DFT results

tetragonal V$_{2}$SiO$_{5}$ (#141), -3% uniaxial strain along [001]
functional: MACE-MPA-0 (machine-learned potential)
lowest ω$_{opt}$(Γ) (< 0 if imaginary): 102.0 1/cm

NbPt2 (Immm), +1.6% biaxial strain in the (001) plane, other dimensions held
functional: PBEsol
lowest ω$_{opt}$(Γ) (< 0 if imaginary): 97.84 1/cm

rhombohedral Ti$_{3}$O (#167)
functional: LDA
lowest ω$_{opt}$(Γ) (< 0 if imaginary): 154.8 1/cm

tetragonal Ga$_{2}$Ti$_{4}$VTa (#139), +2% biaxial strain in the (001) plane, other dimensions held
functional: r2SCAN
lowest ω$_{opt}$(Γ) (< 0 if imaginary): 87.68 1/cm

cubic GaRh$_{7}$ (#225)
functional: r2SCAN
lowest ω$_{opt}$(Γ) (< 0 if imaginary): 110.7 1/cm

orthorhombic Ag$_{3}$Pt$_{5}$ (#65)
functional: HSE06
lowest ω$_{opt}$(Γ) (< 0 if imaginary): 74.20 1/cm

monoclinic SnHgCu$_{2}$STe$_{2}$Se (#8)
functional: HSE06
lowest ω$_{opt}$(Γ) (< 0 if imaginary): 31.28 1/cm

RbPBr6 (C2/m)
functional: PET-MAD-S 1.6 (machine-learned potential)
remark: doubtful: it relaxed to a cell whose proportions differ from the given one's by over 8%
lowest ω$_{opt}$(Γ) (< 0 if imaginary): 22.66 1/cm

tetragonal Pd$_{3}$Sc$_{2}$Mg (#123), +1.2% uniaxial strain along [110]
functional: HSE06
lowest ω$_{opt}$(Γ) (< 0 if imaginary): 78.84 1/cm

AgInCl4 (I-4), at 6 GPa
functional: PBEsol
lowest ω$_{opt}$(Γ) (< 0 if imaginary): 33.38 1/cm
one-third of the trace of the high-frequency dielectric tensor: 4.195
direction-averaged n(0): 2.048

trigonal BaSi$_{2}$ (#164), -1.2% uniaxial strain along [0001]
functional: r2SCAN
lowest ω$_{opt}$(Γ) (< 0 if imaginary): 141.7 1/cm

trigonal GaCaPO (#156)
functional: r2SCAN
lowest ω$_{opt}$(Γ) (< 0 if imaginary): 126.6 1/cm
Tr(κ$_{L}$)/3 at 300 K: 12.91 W m⁻¹ K⁻¹
κ$_{ph}$(300 K) perpendicular to the c axis: 13.94 W m⁻¹ K⁻¹
κ$_{L}$ along the c axis at 300 K: 10.87 W m⁻¹ K⁻¹
direction-averaged lattice contribution to the thermal conductivity at 300 K with every element isotopically pure: 13.15 W m⁻¹ K⁻¹